Formula; Symmetry; Method; Incompressibility [GPa]
SrBa2NAs; P4/mmm; DFT-PBEsol; 45
Cs5H4F; R-3m; SevenNet-l3i5 (machine-learned potential); 8
LaYCu2; Amm2; DFT-PBEsol; 62
Zr3Nb3Ir2; R32; MACE-MPA-0 (machine-learned potential); 180
ZnPbP2; I-42d; DFT-PBEsol; 64
Pt2AgAu; P2/m; DFT-PBEsol; 214
AlIrTi; P-62m; DFT-PBEsol; 195
ZnRh2Ge; P4/mmm; DFT-PBEsol; 205
GaAl3C2O2; Fmm2; DFT-PBEsol; 147
Hg6SeSTe4; C2; DFT-PBEsol; 25
Mg2PdY3; P4/mmm; DFT-PBEsol; 55
Ti2ZrHfGe2Si6; C2; DFT-PBEsol; 141
MoRbSO6; P312; MACE-MPA-0 (machine-learned potential); 53
CaZrIr2; P4/mmm; MACE-MPA-0 (machine-learned potential); 117
SnRb2TeO6; R3; SevenNet-l3i5 (machine-learned potential); 49
Bi3In8P5; I-4m2; DFT-PBEsol; 51
VTiSi; I4/mmm; DFT-PBEsol; 161
TlCdRhBr6; P312; PET-MAD-S 1.6 (machine-learned potential); 18
Zr3HfY4Sb4; C2/m; DFT-PBEsol; 89
AlAu5; Cmmm; MACE-MPA-0 (machine-learned potential); 127
Ti6GaN; R-3; MACE-MPA-0 (machine-learned potential); 122
Mg4ZnHgO6; C2/m; MACE-MPA-0 (machine-learned potential); 138
AlZnPTe; R3m; DFT-PBEsol; 66
GaHg2CuSe4; I-42m; PET-OMAD-S (machine-learned potential); 57